Computed values

vdW-DF3-opt1 predicts that CsCaLaBr6 (P312) (remark: doubtful: it relaxed to a cell whose proportions differ from the given one's by over 8%) has a formation energy of -2.3 eV/atom.
PET-OMAD-S (machine-learned potential) predicts that Sc2HfInC (P4/mmm) has a formation energy of -0.7 eV/atom.